We ran B3LYP-D4/C-PCM with 12 explicit outer waters on [Cd(H2PO4)(H2O)5]+ (solvent: water) (octahedral, singlet, ligand bound by 1 phosphoryl O, protonated at phosphoryl O ×2; ligand, in any protonation state: phosphate) and found that its avg. d(Cd–O_phosphoryl) is 2.308 Å, its mean Cd–O(water) bond distance is 2.350 Å, its number of solute–H···OH₂ hydrogen bonds to the outer waters is 9 and its number of H-bonds accepted from outer-shell waters is 5.